{"formula": "IrSn2", "sg": "I4/mcm", "xc": "r2SCAN", "electronic DOS in a window of about ±0.2 eV centered on the Fermi energy [states/eV per atom]": 0.329}